First-principles data

Within rev-vdW-DF2, MgGeO2 (P4/nmm) (same cell size and shape as MgSnO2) is found to have a ⟨dNN⟩ of 2.078 Å and a mean Ge-site bond distance (CN = 4) of 2.178 Å.

ScTaO4 (I-4m2) (uniaxial [100] strain of +3%, laterally clamped) was studied in DFT (r2SCAN), where its ⟨dNN⟩ equals 2.002 Å, its distance from tantalum to the closest atom in its first coordination shell equals 1.958 Å and its longest Ta–neighbour distance in the first coordination sphere equals 2.048 Å.

Within DFT-PBE, Ti4MoCN4 (Imm2) (uniaxial [010] strain of +2.25%, laterally clamped) is found to have a ⟨dNN⟩ of 2.129 Å, a distance from molybdenum to the closest atom in its first coordination shell of 2.165 Å and a longest Mo–neighbour distance in the first coordination sphere of 2.186 Å.

Within DFT-PBE, hexagonal Ta5Si3 (+2% equibiaxial strain in (0001), other strain components zero) is found to have a ⟨dNN⟩ of 2.645 Å, a distance from silicon to the closest atom in its first coordination shell of 2.648 Å and a longest Si–neighbour distance in the first coordination sphere of 3.100 Å.

Within DFT-PBEsol, Ti2CuZnSi4 (P-4m2) (on the lattice of Hf2CuZnSi4) is found to have a ⟨dNN⟩ of 2.588 Å and a mean Ti-site bond distance (CN = 12) of 2.820 Å.

HfReS3Se (P3m1) (same cell size and shape as MoReS3Se) was studied in PBE+D3(BJ), where its ⟨dNN⟩ equals 2.453 Å and its mean Hf-site bond distance (CN = 6) equals 2.548 Å.

Within DFT (LDA), PbZnF4 (Cmmm) (same cell size and shape as CdZnF4) is found to have a ⟨dNN⟩ of 1.965 Å and a mean Pb-site bond distance (CN = 6) of 2.274 Å.

Al2NP (P3m1) (+4.5% shear deformation between [0001] and [1-100]) was studied in DFT (r2SCAN), where its ⟨dNN⟩ equals 2.018 Å, its distance from phosphorus to the closest atom in its first coordination shell equals 2.235 Å and its longest P–neighbour distance in the first coordination sphere equals 2.358 Å.

ScInN2 (P3m1) (+3.6% equibiaxial strain in (0001), other strain components zero) was studied in DFT-PBE, where its ⟨dNN⟩ equals 2.175 Å, its distance from scandium to the closest atom in its first coordination shell equals 2.136 Å and its longest Sc–neighbour distance in the first coordination sphere equals 2.192 Å.

Within DFT-PBEsol, ZnAlPS (R3m) (on the lattice of ZnGaPS) is found to have a ⟨dNN⟩ of 2.314 Å and a mean Al-site bond distance (CN = 4) of 2.328 Å.

An isolated sheet of SnAs2Se2Te2 (same cell size and shape as SnSb2Se2Te2) was studied in rVV10, where its ⟨dNN⟩ equals 2.890 Å, its thickness t measured between outermost atomic centres equals 10.38 Å and its mean As-site bond distance (CN = 6) equals 2.932 Å.

Within PBE+D3(BJ), HfSSe (P3m1) (+4.5% shear strain between [1-100] and [0001]) is found to have a ⟨dNN⟩ of 2.580 Å, a distance from sulfur to the closest atom in its first coordination shell of 2.537 Å and a longest S–neighbour distance in the first coordination sphere of 2.540 Å.

GeSn4 (R-3m) (+2.4% uniaxial strain along [010], other dimensions held) was studied in DFT-PBEsol, where its ⟨dNN⟩ equals 2.736 Å, its distance from tin to the closest atom in its first coordination shell equals 2.663 Å and its longest Sn–neighbour distance in the first coordination sphere equals 2.848 Å.

KScF4 (I-4m2) (same cell size and shape as KGaF4) was studied in DFT-PBE, where its ⟨dNN⟩ equals 2.058 Å and its mean Sc-site bond distance (CN = 4) equals 1.918 Å.

An isolated sheet of MoSe2 (in-plane uniaxial ε = +0.5%, ⊥ shortest lattice translation) was studied in DFT-PBEsol, where its ⟨dNN⟩ equals 2.515 Å, its thickness t measured between outermost atomic centres equals 3.324 Å, its distance from molybdenum to the closest atom in its first coordination shell equals 2.515 Å, its longest Mo–neighbour distance in the first coordination sphere equals 2.519 Å and its in-plane transverse strain equals -0.104 %.

PtBi4 (P4/nbm) (+1.8% shear deformation between [110] and [001]) was studied in DFT-PBE, where its ⟨dNN⟩ equals 2.954 Å, its distance from platinum to the closest atom in its first coordination shell equals 2.951 Å and its longest Pt–neighbour distance in the first coordination sphere equals 2.964 Å.

An isolated sheet of Zr2VWSe8 (biaxial strain ε∥ = +1.2%) was studied in DFT-PBEsol (remark: not the ground state), where its ⟨dNN⟩ equals 2.560 Å, its thickness t measured between outermost atomic centres equals 3.285 Å, its distance from vanadium to the closest atom in its first coordination shell equals 2.532 Å and its longest V–neighbour distance in the first coordination sphere equals 2.535 Å.

CuGaS2 (P3m1) (biaxially strained by -2% in the (0001) plane) was studied in DFT-PBEsol (remark: doubtful), where its ⟨dNN⟩ equals 2.234 Å and its distance from sulfur to the closest atom in its first coordination shell equals 2.219 Å.

ScSbSTe2 (R3m) (same cell size and shape as InSbSTe2) was studied in PBE+D3(BJ), where its ⟨dNN⟩ equals 2.823 Å and its mean Sc-site bond distance (CN = 6) equals 2.932 Å.

Within DFT-PBE, RhCuAl2 (Fm-3m) (+1.12% shear deformation between [001] and [110]) is found to have a ⟨dNN⟩ of 2.584 Å, a distance from aluminum to the closest atom in its first coordination shell of 2.583 Å and a longest Al–neighbour distance in the first coordination sphere of 2.614 Å.

In2GeSiO7 (Cm) (+2% equibiaxial strain in (001), other strain components zero) was studied in DFT-PBEsol, where its ⟨dNN⟩ equals 1.775 Å, its distance from silicon to the closest atom in its first coordination shell equals 1.621 Å and its longest Si–neighbour distance in the first coordination sphere equals 1.664 Å.

Within DFT-PBEsol, LaSb5O12 (R-3m) (+1.5% biaxial strain in the (0001) plane, other dimensions held) is found to have a ⟨dNN⟩ of 2.036 Å, a distance from oxygen to the closest atom in its first coordination shell of 1.989 Å and a longest O–neighbour distance in the first coordination sphere of 2.008 Å.

Within DFT-PBEsol, an isolated sheet of Hf3VSSe7 is found to have a ⟨dNN⟩ of 2.561 Å, a thickness t measured between outermost atomic centres of 3.246 Å, a lattice constant a of 3.602 Å, a unit-cell parameter b of 12.45 Å and a mean V-site bond distance (CN = 6) of 2.512 Å.

Within rev-vdW-DF2, Ge2BiGaTe5 (R3m) (same cell size and shape as Ge2BiSbTe5) is found to have a ⟨dNN⟩ of 2.936 Å and a mean Ga-site bond distance (CN = 6) of 2.981 Å.

Within DFT-PBEsol, Fe2O3 (R-3c) (-3% equibiaxial strain in (0001), other strain components zero) is found to have a ⟨dNN⟩ of 1.838 Å, a distance from oxygen to the closest atom in its first coordination shell of 1.838 Å and a longest O–neighbour distance in the first coordination sphere of 1.919 Å.

Within rev-vdW-DF2, TaMoS4 (P-6m2) (+1.5% biaxial strain in the (0001) plane, other dimensions held) is found to have a ⟨dNN⟩ of 2.455 Å, a distance from tantalum to the closest atom in its first coordination shell of 2.471 Å and a longest Ta–neighbour distance in the first coordination sphere of 2.471 Å.

Within DFT-PBE, dhcp Al (+1.5% shear deformation between [1-100] and [11-20]) is found to have a ⟨dNN⟩ of 2.833 Å, a distance from aluminum to the closest atom in its first coordination shell of 2.833 Å and a longest Al–neighbour distance in the first coordination sphere of 2.874 Å.

Within DFT-PBEsol, CdCr2O4 (Fd-3m) (on the lattice of CoCr2O4) is found to have a ⟨dNN⟩ of 1.926 Å and a mean Cd-site bond distance (CN = 4) of 2.020 Å.

Within DFT-PBE, Ge3Si3N8 (R3) (+2.4% equibiaxial strain in (10-10), other strain components zero) is found to have a ⟨dNN⟩ of 1.797 Å, a distance from germanium to the closest atom in its first coordination shell of 1.840 Å and a longest Ge–neighbour distance in the first coordination sphere of 1.916 Å.

Within DFT-PBEsol, Co3Pt2Cu3 (P4mm) (+1.8% shear deformation between [001] and [110]) is found to have a ⟨dNN⟩ of 2.508 Å, a distance from cobalt to the closest atom in its first coordination shell of 2.429 Å and a longest Co–neighbour distance in the first coordination sphere of 2.697 Å.

Within DFT-PBE, InGaN2 (Pmn21) (+2% equibiaxial strain in (001), other strain components zero) is found to have a ⟨dNN⟩ of 2.039 Å, a distance from gallium to the closest atom in its first coordination shell of 1.979 Å and a longest Ga–neighbour distance in the first coordination sphere of 2.059 Å.

InBAlN3 (P21) (uniaxial [010] strain of -3.6%, laterally clamped) was studied in DFT-PBEsol, where its ⟨dNN⟩ equals 1.717 Å, its distance from boron to the closest atom in its first coordination shell equals 1.568 Å and its longest B–neighbour distance in the first coordination sphere equals 1.612 Å.